Computed values

Within DFT-PBEsol, CaAg2Zn2 [I4/mmm] is found to have a density of states within about 0.2 eV of the Fermi level of 0.442 states/eV per atom, a shear modulus (Hill average) of 18.65 GPa, a Young's modulus (Hill average) of 51.25 GPa, an elastic constant C11 of 73.75 GPa, an elastic constant C12 of 57.10 GPa and an elastic constant C13 of 65.75 GPa.